{"formula": "α-germanium", "case": "substitutional P dopant complexed with interstitial H (P(Ge)–Hᵢ), lowest-energy configuration for each charge state", "xc": "HSE06", "relaxation volume in charge state 0 [Å3]": 1.9, "slope of the defect formation energy versus biaxial strain in the (001) plane (tensile positive) for charge state 0 [meV/%]": -11, "lowest slope of formation energy vs. tensile strain among defect orientations, uniaxial stress along [110], charge 0 [meV/%]": -23, "strain sensitivity of the defect formation energy under [110] uniaxial tensile stress, signed maximum over orientations (q = 0) [meV/%]": 12}
{"formula": "periclase (magnesium monoxide)", "case": "O-site C (CO), lowest-energy configuration for each charge state", "xc": "HSE06", "remark": "not checked against measurements", "ΔV_rel (q = -1, EF = EV) [Å3]": 9.8, "relaxation volume in charge state -1 with the Fermi level at the conduction band minimum [Å3]": -0.6}
{"formula": "Nb2N", "sg": "P-31m", "case": "H migration by the interstitial mechanism, at the highest saddle for diffusion within the (001) plane, H next to 3 Nb and 1 N", "xc": "r²SCAN", "remark": "rough, from a coarse k-mesh", "relaxation volume [Å3]": 2.4}
{"formula": "wurtzite zinc monoxide", "case": "Zn-site Cu (CuZn), lowest-energy configuration for each charge state", "xc": "DD-r2SCAN", "remark": "not checked against measurements", "ΔV_rel (q = +1, EF = EV) [Å3]": 0.5, "relaxation volume in charge state +1 with the Fermi level at the conduction band minimum [Å3]": 3.0, "biaxial strain coefficient of the formation energy ((001) plane, tensile strain positive) in charge state +1, Fermi energy at the valence-band maximum [meV/%]": -44, "lowest slope of formation energy vs. tensile strain among defect orientations, uniaxial stress along [100], charge +1, Fermi level at the valence band maximum [meV/%]": -35, "formation energy change per unit tensile strain under [100] uniaxial stress, highest value over orientations, q = +1, EF at the valence band maximum [meV/%]": 5}
{"formula": "monoclinic ZrO2", "sg": "P21/c", "case": "interstitial O next to interstitial O, in its lowest form at each charge", "xc": "HSE06", "remark": "not checked against measurements", "ΔV_rel (q = +1, EF = EV) [Å3]": 8.7, "relaxation volume in charge state +1 with the Fermi level at the conduction band minimum [Å3]": 8.1}
{"formula": "hafnon (hafnium(IV) silicate)", "case": "interstitial H (Hᵢ), at the global minimum of its migration energy profile", "xc": "HSE06", "remark": "not checked against measurements", "ΔV_rel (q = -1, EF = EV) [Å3]": 2.8, "relaxation volume in charge state -1 with the Fermi level at the conduction band minimum [Å3]": -1.1}
{"formula": "pentamolybdenum trisilicide", "sg": "I4/mcm", "case": "substitutional N (N_Mo) in the off-centre configuration, Wyckoff position 16k, occupied by Mo", "xc": "r²SCAN", "remark": "another form has nearly the same energy", "defect relaxation volume (192-site supercell) [Å3]": 0.0, "distance from the point-defect atom to the closest silicon atom [Å]": 1.93, "distance of the N defect atom from the centre of its site [Å]": 1.19, "Bader charge on the N point-defect atom [e]": -1.51}
{"formula": "hcp Ru", "sg": "P63/mmc", "case": "Pt on Ru's site next to a vacancy of Ru, in the lowest form on its migration path", "xc": "RPBE", "remark": "a rival form or path lies close; the same calculation in PBEsol missed its lab check", "relaxation volume [Å3]": -2.4}